Computed values

In-Ga-O in the amorphous phase (In:Ga at. ratio 2:1), O atom (neighbours Ga at 1.86 Å (which has 4 O), Ga at 1.88 Å (4 O), In at 2.08 Å (5 O); 1.87 Å from the defect) at an O vacancy (charge +2; the missing O was bonded to 3 In and 1 Ga; nearest metals Ga at 2.1 Å, In at 2.4 Å, In at 2.6 Å, Ga at 3.2 Å and In at 3.3 Å) by LAK with a full core hole on r2SCAN geometries (remark: such values missed their lab check; a learned potential made the glass) => defect-induced shift of the same atom's O K-edge onset 0.39 eV, O K-edge XAS centroid shift vs. the same atom in the defect-free structure 0.03 eV
In-Ga-O in the amorphous phase (In:Ga at. ratio 3:1), O atom (neighbours Ga at 1.83 Å (which has 5 O), Ga at 1.99 Å (6 O), In at 2.14 Å (5 O), In at 2.36 Å (5 O); 2.85 Å from the defect) at an O vacancy (charge 0; the missing O was bonded to 4 In; nearest metals In at 1.7 Å, In at 2.3 Å, In at 2.6 Å, In at 2.7 Å and Ga at 2.9 Å) by r2SCAN with a full core hole (remark: such values missed their lab check; a learned potential made the glass; it may ionize in a larger cell) => defect-induced shift of the same atom's O K-edge onset -0.49 eV, O K-edge XAS centroid shift vs. the same atom in the defect-free structure -0.12 eV
amorphous In-Ga-Zn-O (In:Ga:Zn = 1:3:2), O atom (of a hydroxyl; neighbours Ga at 1.92 Å (which has 5 O), In at 2.18 Å (5 O); H at 0.980 Å; 0.98 Å from the defect) at interstitial H (charge +1; as a hydroxyl; nearest metals Ga at 2.5 Å, In at 2.6 Å, Zn at 2.7 Å, Ga at 2.9 Å and Ga at 3.3 Å) by r2SCAN with a full core hole (remark: such values missed their lab check; a learned potential made the glass) => defect-induced shift of the same atom's O K-edge onset 2.01 eV, O K-edge XAS centroid shift vs. the same atom in the defect-free structure 0.57 eV
amorphous In-Ga-Zn-O (In:Ga:Zn = 2:1:3), O atom (neighbours Zn at 1.92 Å (which has 4 O), Ga at 2.07 Å (5 O), Zn at 2.24 Å (5 O), In at 2.30 Å (5 O), In at 2.34 Å (5 O); 2.88 Å from the defect) at an O vacancy (charge +2; the missing O was bonded to 3 In and 1 Zn; nearest metals In at 2.3 Å, In at 2.3 Å, In at 2.4 Å, Zn at 2.8 Å and Zn at 3.3 Å) by LAK with a full core hole on r2SCAN geometries (remark: such values missed their lab check; a learned potential made the glass) => defect-induced shift of the same atom's O K-edge onset -0.04 eV, O K-edge XAS centroid shift vs. the same atom in the defect-free structure 0.11 eV
In-Ga-O in the amorphous phase (In:Ga at. ratio 1:5), O atom (neighbours Ga at 1.80 Å (which has 4 O), Ga at 1.82 Å (3 O); 2.64 Å from the defect) at an O vacancy (charge 0; the missing O was bonded to 1 In and 2 Ga; nearest metals Ga at 1.3 Å, Ga at 1.8 Å, In at 2.4 Å, Ga at 3.3 Å and Ga at 3.6 Å) by LAK with a full core hole on r2SCAN geometries (remark: such values missed their lab check; a learned potential made the glass) => defect-induced shift of the same atom's O K-edge onset -1.09 eV, O K-edge XAS centroid shift vs. the same atom in the defect-free structure -0.18 eV
amorphous Ga-Zn oxide (Ga:Zn = 1:2), O atom (neighbours Zn at 1.94 Å (which has 3 O), Ga at 1.95 Å (4 O), Zn at 2.02 Å (4 O), Zn at 2.14 Å (5 O); 3.47 Å from the defect) at an O vacancy (charge +2; the missing O was bonded to 1 Ga and 3 Zn; nearest metals Zn at 2.3 Å, Zn at 2.4 Å, Zn at 2.7 Å, Ga at 3.0 Å and Ga at 3.5 Å) by r2SCAN with a full core hole (remark: such values missed their lab check; a learned potential made the glass) => defect-induced shift of the same atom's O K-edge onset -0.09 eV, O K-edge XAS centroid shift vs. the same atom in the defect-free structure -0.04 eV
amorphous In-Ga-Zn-O (In:Ga:Zn = 3:1:1), O atom (neighbours In at 2.12 Å (which has 4 O), In at 2.13 Å (4 O), In at 2.28 Å (6 O), In at 2.40 Å (6 O); 2.31 Å from the defect) at an O vacancy (charge +2; the missing O was bonded to 2 In and 2 Zn; nearest metals Zn at 2.1 Å, In at 2.2 Å, In at 2.4 Å, Zn at 3.1 Å and In at 3.8 Å) by LAK with a full core hole on r2SCAN geometries (remark: such values missed their lab check; a learned potential made the glass) => defect-induced shift of the same atom's O K-edge onset -0.77 eV, O K-edge XAS centroid shift vs. the same atom in the defect-free structure -0.38 eV
non-crystalline InGaZnO4 formed by cooling at 3 kelvin per picosecond, O atom (of a hydroxyl; neighbours Ga at 1.89 Å (which has 4 O), Zn at 2.03 Å (4 O), Zn at 2.13 Å (5 O); H at 1.018 Å; 1.02 Å from the defect) at interstitial H (charge +1; as a hydroxyl; nearest metals Ga at 2.2 Å, Zn at 2.4 Å, Zn at 2.4 Å, Zn at 2.5 Å and In at 2.7 Å) by r2SCAN with a full core hole (remark: such values missed their lab check; a learned potential made the glass) => defect-induced shift of the same atom's O K-edge onset 1.66 eV, O K-edge XAS centroid shift vs. the same atom in the defect-free structure 0.93 eV
amorphous In-Ga-Zn oxide (In:Ga:Zn = 4:1:1), O atom (neighbours Zn at 1.91 Å (which has 4 O), In at 2.07 Å (5 O), In at 2.15 Å (4 O); 3.46 Å from the defect) at an O vacancy (charge 0; the missing O was bonded to 3 In and 1 Zn; nearest metals In at 1.9 Å, In at 2.2 Å, Zn at 2.5 Å, In at 2.6 Å and Ga at 3.2 Å) by r2SCAN with a full core hole (remark: such values missed their lab check; a learned potential made the glass) => defect-induced shift of the same atom's O K-edge onset -0.82 eV, O K-edge XAS centroid shift vs. the same atom in the defect-free structure 0.31 eV
In-Ga-O in the amorphous phase (In:Ga at. ratio 1:2), O atom (neighbours Ga at 1.78 Å (which has 4 O), Ga at 1.79 Å (4 O); 3.12 Å from the defect) at an O vacancy (charge +2; the missing O was bonded to 2 In and 1 Ga; nearest metals In at 2.2 Å, In at 2.3 Å, Ga at 2.8 Å, Ga at 3.3 Å and Ga at 3.5 Å) by LAK with a full core hole on r2SCAN geometries (remark: such values missed their lab check; a learned potential made the glass; includes a lasting rearrangement of the glass) => defect-induced shift of the same atom's O K-edge onset -1.60 eV, O K-edge XAS centroid shift vs. the same atom in the defect-free structure -0.41 eV
In-Zn-O in the amorphous phase (In:Zn at. ratio 1:2), O atom (of those within 4 Å) whose 1s level changes most at an O vacancy (charge +2) by r2SCAN with a full core hole (remark: such values missed their lab check; a learned potential made the glass; some sites aren't minima in HSE06; some sites include a lasting rearrangement of the glass) => shift of the O K-edge absorption threshold with respect to the same atom in the absence of the defect, maximum across 31 sites 0.34 eV, 1σ spread in the O K-edge onset shift across 31 sites 0.34 eV, average defect-induced shift in the oxygen K-edge absorption onset over the 3 sites with 2 In and 1 Zn bonded neighbours, each referenced to the same atom without the defect -0.32 eV, average defect-induced shift in the oxygen K-edge absorption onset over the 8 sites with 2 In and 2 Zn bonded neighbours, each referenced to the same atom without the defect -0.11 eV, average defect-induced shift in the oxygen K-edge absorption onset over the 10 sites with 1 In and 3 Zn bonded neighbours, each referenced to the same atom without the defect -0.07 eV, edge-onset shift of the O K-edge X-ray absorption, same atom with versus without the defect, mean over 5 sites bonded to 4 Zn -0.35 eV
amorphous In-Ga-Zn-O (In:Ga:Zn = 1:4:1), O atom (neighbours Ga at 1.83 Å (which has 4 O), Ga at 1.99 Å (5 O), Zn at 2.09 Å (4 O); 3.23 Å from the defect) at an O vacancy (charge 0; the missing O was bonded to 2 Ga and 1 Zn; nearest metals Zn at 1.3 Å, Ga at 1.5 Å, Ga at 2.9 Å, Ga at 3.2 Å and Ga at 3.3 Å) by r2SCAN with half a core hole (remark: such values missed their lab check; a learned potential made the glass) => defect-induced shift of the same atom's O K-edge onset -0.23 eV, O K-edge XAS centroid shift vs. the same atom in the defect-free structure 0.00 eV
amorphous In-Zn oxide (In:Zn = 2:1), O atom (of a hydroxyl; neighbours Zn at 2.13 Å (which has 5 O), In at 2.17 Å (6 O), In at 2.27 Å (6 O); H at 0.978 Å; 0.98 Å from the defect) at interstitial H (charge +1; as a hydroxyl; nearest metals Zn at 2.4 Å, In at 2.5 Å, Zn at 2.5 Å, In at 2.9 Å and Zn at 3.1 Å) by LAK with a full core hole on r2SCAN geometries (remark: such values missed their lab check; a learned potential made the glass) => defect-induced shift of the same atom's O K-edge onset 2.09 eV, O K-edge XAS centroid shift vs. the same atom in the defect-free structure 0.87 eV
Ga-Zn-O in the amorphous phase (Ga:Zn at. ratio 1:5), O atom (neighbours Zn at 1.90 Å (which has 4 O), Zn at 1.94 Å (3 O), Zn at 2.01 Å (4 O), Zn at 2.06 Å (3 O); 2.82 Å from the defect) at an O vacancy (charge 0; the missing O was bonded to 4 Zn; nearest metals Zn at 1.5 Å, Zn at 1.7 Å, Zn at 2.0 Å, Zn at 2.1 Å and Zn at 2.8 Å) by r2SCAN with a full core hole (remark: such values missed their lab check; a learned potential made the glass) => defect-induced shift of the same atom's O K-edge onset -0.26 eV, O K-edge XAS centroid shift vs. the same atom in the defect-free structure 0.00 eV
amorphous Ga-Zn oxide (Ga:Zn = 1:1), O atom (neighbours Ga at 1.87 Å (which has 4 O), Ga at 1.93 Å (3 O), Zn at 2.10 Å (4 O); 2.94 Å from the defect) at an O vacancy (charge 0; the missing O was bonded to 2 Ga and 1 Zn; nearest metals Ga at 1.2 Å, Ga at 1.6 Å, Zn at 2.1 Å, Zn at 2.8 Å and Ga at 3.2 Å) by r2SCAN with a full core hole (remark: such values missed their lab check; a learned potential made the glass) => defect-induced shift of the same atom's O K-edge onset -0.47 eV, O K-edge XAS centroid shift vs. the same atom in the defect-free structure 0.14 eV
amorphous In-Ga-Zn-O (In:Ga:Zn = 1:1:2), O atom (of a hydroxyl; neighbours Ga at 1.85 Å (which has 4 O), Zn at 2.20 Å (4 O), In at 2.22 Å (5 O); H at 1.015 Å; 1.01 Å from the defect) at interstitial H (charge +1; as a hydroxyl; nearest metals Ga at 2.5 Å, In at 2.7 Å, Zn at 2.7 Å, Zn at 2.7 Å and Zn at 2.9 Å) by r2SCAN with a full core hole (remark: such values missed their lab check; a learned potential made the glass) => defect-induced shift of the same atom's O K-edge onset 1.90 eV, O K-edge XAS centroid shift vs. the same atom in the defect-free structure 1.32 eV